[transition-state theory on HSE06-D3(BJ)//r2SCAN+rVV10] H-terminated Ge(100)-(2×1) (one H per dimer atom), etch step (*Ge)2(*GeH)GeF + HF(g) → (*Ge)(*GeH)GeF2 + *GeH (HF breaking the Ge-Ge back bond), 1.28 nm² cell (remark: r2SCAN+rVV10 missed its lab check on barriers): log10 of the rate of crossing the barrier in s⁻¹ (from the gas at 1 Torr, per free site, 25 °C) = -19.4, log10 of the rate of crossing the barrier in s⁻¹ (from the gas at 1 Torr, per free site, 250 °C) = -9.9, log10 of the rate of crossing the barrier in s⁻¹ (from the gas at 1 Torr, per free site, 600 °C) = -4.7, log10 of the rate constant of crossing the barrier in s⁻¹ (from the adsorbed state, 25 °C) = -17.2, log10 of the rate constant of crossing the barrier in s⁻¹ (from the adsorbed state, 250 °C) = -4.6, log10 of the rate constant of crossing the barrier in s⁻¹ (from the adsorbed state, 600 °C) = 2.2
[ωB97M-V//ωB97X-D3(BJ)] gas-phase dissociative ionization e⁻ + RhCp(C2H4)2 → RhCp(C2H4)⁺ + C2H4 + 2 e⁻ (remark: not checked against measurements): thermochemical threshold energy at 0 K = 8.17 eV